Calculated properties

a-Hf0.54Al0.46O0.708N0.708 by r2SCAN+rVV10 (remark: a learned potential made the glass) → Cahill-Pohl minimum thermal conductivity at 300 K 1.1 W/(m·K), glass-limit thermal conductivity from Cahill's formula for T ≫ ΘD 1.2 W/(m·K), longitudinal sound velocity vl 5.67 km s⁻¹, shear sound velocity 2.98 km s⁻¹
amorphous Si41Al30La29 oxynitride with 32% N by r2SCAN+rVV10 (remark: a learned potential made the glass) → Cahill-Pohl minimum thermal conductivity at 300 K 1.0 W/(m·K), glass-limit thermal conductivity from Cahill's formula for T ≫ ΘD 1.2 W/(m·K), longitudinal sound velocity vl 5.87 km s⁻¹, shear sound velocity 3.14 km s⁻¹
amorphous La61Hf39 oxide by r2SCAN+rVV10 (remark: a learned potential made the glass) → Cahill-Pohl minimum thermal conductivity at 300 K 0.75 W/(m·K), glass-limit thermal conductivity from Cahill's formula for T ≫ ΘD 0.82 W/(m·K), longitudinal sound velocity vl 4.49 km s⁻¹, shear sound velocity 2.27 km s⁻¹
a-Si23As26Te51 by r2SCAN+rVV10 (remark: a learned potential made the glass; its conductivities tend to be high) → Cahill-Pohl minimum thermal conductivity at 300 K 0.26 W/(m·K), glass-limit thermal conductivity from Cahill's formula for T ≫ ΘD 0.27 W/(m·K), longitudinal sound velocity vl 2.31 km s⁻¹, shear sound velocity 1.28 km s⁻¹
a-Si55C12N28H5 (at.%, density 2.424 g/cm³) by r2SCAN+rVV10 (remark: a learned potential made the glass) → Cahill-Pohl minimum thermal conductivity at 300 K 1.3 W/(m·K), glass-limit thermal conductivity from Cahill's formula for T ≫ ΘD 1.8 W/(m·K), longitudinal sound velocity vl 8.52 km s⁻¹, shear sound velocity 5.21 km s⁻¹
a-Al0.8Si0.2O0.64N0.64 by r2SCAN+rVV10 (remark: a learned potential made the glass) → Cahill-Pohl minimum thermal conductivity at 300 K 1.5 W/(m·K), glass-limit thermal conductivity from Cahill's formula for T ≫ ΘD 2.1 W/(m·K), longitudinal sound velocity vl 8.82 km s⁻¹, shear sound velocity 4.98 km s⁻¹
amorphous Ge31Sb23Se25Te21 by r2SCAN+rVV10 (remark: a learned potential made the glass; its conductivities tend to be high) → Cahill-Pohl minimum thermal conductivity at 300 K 0.31 W/(m·K), glass-limit thermal conductivity from Cahill's formula for T ≫ ΘD 0.32 W/(m·K), longitudinal sound velocity vl 2.61 km s⁻¹, shear sound velocity 1.44 km s⁻¹
amorphous 67TiO2·21SiO2·12HfO2 by r2SCAN+rVV10 (remark: a learned potential made the glass) → Cahill-Pohl minimum thermal conductivity at 300 K 1.1 W/(m·K), glass-limit thermal conductivity from Cahill's formula for T ≫ ΘD 1.3 W/(m·K), longitudinal sound velocity vl 5.86 km s⁻¹, shear sound velocity 3.22 km s⁻¹